Simulation summary

clean C54-TiSi2(001) slab, surface Ti atom (bonded to 8 Si, and to Cl of the adsorbate; 0.1 Å above the adsorbate-free surface's top heavy atom; one of 2 alike) beside reacted SiH2Cl2 (split into SiH2 (on Si and Ti) and 2 × Cl (on Ti)), coverage 0.64 per nm² | r²SCAN+rVV10 (remark: the thin slab distorts; the surface is metastable, as it has a lower form; other products may be lower) | minimum Ti–Si bond length 2.66 Å | d_max(Ti–Si) 2.87 Å | substrate–adsorbate bond distance d(Ti–Cl) 2.26 Å